TaWNiAl5 (space group Pmm2)
functional: HSE06
density of states within about 0.2 eV of the Fermi energy: 0.330 states/eV per atom
Hill-averaged shear modulus GH: 92.36 GPa
modulus of elasticity (Hill average): 232.1 GPa
ν_VRH: 0.256
aggregate compressional wave velocity VP: 5.978 km s⁻¹
polycrystalline shear wave velocity: 3.422 km s⁻¹

YGe3 (space group Cmcm), at 6 GPa
functional: vdW-DF-cx
density of states within about 0.2 eV of the Fermi energy: 0.295 states/eV per atom

SrCrF6 (space group Fm-3m)
functional: r2SCAN+SOC
remark: doubtful: the run may have ended in a false, metastable or unconverged electronic or spin state
density of states within about 0.2 eV of the Fermi energy: 0.969 states/eV per atom

Al2V3Mo2 (space group R-3m)
functional: r2SCAN+SOC
density of states within about 0.2 eV of the Fermi energy: 0.669 states/eV per atom

CdSe (space group Fm-3m), +5.4% shear strain between [110] and [001]
functional: rSCAN
remark: doubtful: the average over energy may be far from the value at the Fermi level itself, and can even change the other way
density of states within about 0.2 eV of the Fermi energy: 0.146 states/eV per atom

Nb (niobium) (space group Fd-3m)
functional: PBEsol
density of states within about 0.2 eV of the Fermi energy: 0.987 states/eV per atom
Hill-averaged shear modulus GH: 49.88 GPa
modulus of elasticity (Hill average): 137.2 GPa
elastic constant C11: 253.1 GPa
elastic constant C12: 147.8 GPa
elastic constant C44: 48.10 GPa
observed: Nb (bcc, Im-3m): shear modulus 37.27 GPa, Young's modulus 104 GPa

Nb6MnAl (space group Pm-3)
functional: LAK
density of states within about 0.2 eV of the Fermi energy: 0.566 states/eV per atom

Fe9Ge (space group C2/m), no spin
functional: r2SCAN
remark: doubtful: the cells may differ in a second way, such as a distortion that only some of them made, so their differences needn't come from the stated change
density of states within about 0.2 eV of the Fermi energy: 1.046 states/eV per atom

CdMnAu2 (space group Fm-3m)
functional: TM
density of states within about 0.2 eV of the Fermi energy: 0.416 states/eV per atom
Fermi-surface average of vF: 8.701 10⁵ m/s
DOS spin polarization near EF: -32.27 %
largest local spin magnetic moment μ_spin: 3.990 μB

ZnInF6 (space group R-3), +2.4% uniaxial strain along [0001], other dimensions held
functional: r2SCAN
density of states within about 0.2 eV of the Fermi energy: 0.948 states/eV per atom
energy difference ΔE with respect to the unstrained lattice: 1.074 meV atom⁻¹
tension-positive uniaxial stress: 1.901 GPa

Ti3Ni2Si3Ge (space group Cm), on the lattice of Hf3Ni2Si3Ge
functional: PBEsol
density of states within about 0.2 eV of the Fermi energy: 0.572 states/eV per atom

Ag8Cd (space group I4/mmm)
functional: r2SCAN
density of states within about 0.2 eV of the Fermi energy: 0.284 states/eV per atom